crystal & space group & system & theory & remark & result \\
\hline
Si & Fd3̄m & decohesion at a (111) layer of interstitial fluorine atoms, F areal density 1.95 nm⁻², i.e. 1 per 4 in-plane primitive cells, uncharged cell, interlayer spacing 2.36 Å at the cut & r2SCAN & - & ideal work of separation (rigid, fully separated) 2.423 J/m2 \\
a 5-layer stack of WSe2 in AbA CaC AbA CaC AbA stacking & - & sites lettered from the bottom, anions in capitals & r2SCAN+rVV10 & not checked against measurements & difference in mean electrostatic potential at the atomic sites (layer 2 minus layer 1, counted from the bottom) 53.6 mV; number of electrons transferred per unit area from layer 1 to layer 2 above it -1.51 ×10¹² cm⁻²; difference in mean electrostatic potential at the atomic sites (layer 3 minus layer 2, counted from the bottom) -46.2 mV; number of electrons transferred per unit area from layer 2 to layer 3 above it 1.48 ×10¹² cm⁻²; difference in mean electrostatic potential at the atomic sites (layer 4 minus layer 3, counted from the bottom) 46.2 mV; number of electrons transferred per unit area from layer 3 to layer 4 above it -1.48 ×10¹² cm⁻² \\
migration of Pd atoms along the symmetric Σ7 [1̄11] tilt grain boundary on the (321) plane in fcc Au & - & - & r2SCAN & this method missed its lab check & diffusion activation energy along [1̄11], including any defect formation 0.94 eV \\
Mo & Im3̄m & boron diffusing interstitially, at the top of the highest barrier on the 3D diffusion pathway, 4 Mo neighboring B & r2SCAN & - & d_min(B-Mo) 2.05 Å; distance from B to the nearest ideal Mo lattice site 1.76 Å; B jump distance 1.58 Å \\
Pca2₁ HfO₂ with an uncompensated oxygen-vacancy concentration of 3.12% of the O sublattice & - & Hf₃₂O₆₂ supercell, +2% biaxial strain in the (111) film plane & r2SCAN & not checked against measurements & average clamped static dielectric constant 24.2; out-of-plane static relative permittivity of the film, strain-clamped 22.3; ⟨ε∞⟩ 5.05; static dielectric constant along the long a axis at fixed strain 20.7; static dielectric constant along b at fixed strain 26.5; polar-axis (c) static dielectric constant, strain-clamped 25.5 \\
CH₃CCH₂* dissociation into CH₃CCH* and H* on the Si-terminated C49-TiSi₂(021) surface (a < c < b) & - & - & harmonic transition-state theory on RPBE//rev-vdW-DF2 & - & lg(k_fwd/s⁻¹) at 200 °C 7.3; lg(k_fwd/s⁻¹) at 300 °C 8.3; lg(k_fwd/s⁻¹) at 400 °C 8.9; base-10 logarithm of the per-site reverse rate constant in s⁻¹ at 300 °C and unit coverages 7.5 \\
romarchite (SnO) & - & N_O center & HSE06 & - & r_min(N–Sn), charge state q = -1 2.15 Å; N dopant offset from the lattice site at q = -1 0.01 Å \\
dried amorphous SiO₂ surface exposing strained Si sites (free OH density 1.4 nm⁻²) & - & reaction SiH3Me → SiCH5* + H* (SiH3Me = methylsilane), cell footprint 1.45 nm², gas pressure set to 10 Pa & transition-state theory on ωB97M-V//r2SCAN+rVV10 & r2SCAN+rVV10 missed its lab check on sticking probabilities; one patch of a glass that a learned potential made; the product can fall back, so it assumes a further step that takes 1 s; the slab has a lower form; with estimated vibrations & log10 of the net turnover frequency in s⁻¹ at 150 °C, neglecting competing reactions -1.1; log10 of the net turnover frequency in s⁻¹ at 250 °C, neglecting competing reactions -0.8; log10 of the net turnover frequency in s⁻¹ at 350 °C, neglecting competing reactions -1.1; log10 of the net turnover frequency in s⁻¹ at 450 °C, neglecting competing reactions -2.6 \\
HCOOH adsorbed on hydroxylated monoclinic HfO2(-111), with 2.3 terminal OH, 2.3 bridging OH and 2.3 H2O per nm² & - & coverage 0.76 per nm², intact & ωB97M-V//r2SCAN+rVV10 & not checked against measurements; at best metastable, as a reacted form is lower in r2SCAN+rVV10 & E_slab+ads − E_slab − E_ads,free -1.24 eV \\
Ru(CO)₃* → Ru(CO)₂* + CO* on Ru(101̄5) & - & - & RPBE//rev-vdW-DF2 & this method puts whole depositions too far uphill & surface reaction energy ΔE, each adsorbate in its own cell -0.12 eV \\
Ge_In near the a-HfO₂/a-In₃GaZn₂O₈ interface & - & 3.3 Å deep in a-In₃GaZn₂O₈, measured from interface 1 & HSE06 & one site in one model; shallow levels aren't counted & equilibrium charge state over the entire bandgap of amorphous In₃GaZn₂O₈ 1 e \\
wurtzite GaN & P63mc & Na on Ga's site & HSE06 & - & r_min(Na–N), charge state q = +1 2.20 Å; Na dopant offset from the lattice site at q = +1 0.02 Å; r_min(Na–N), charge state q = 0 2.20 Å; Na dopant offset from the lattice site at q = 0 0.06 Å; r_min(Na–N), charge state q = -1 2.18 Å; Na dopant offset from the lattice site at q = -1 0.03 Å \\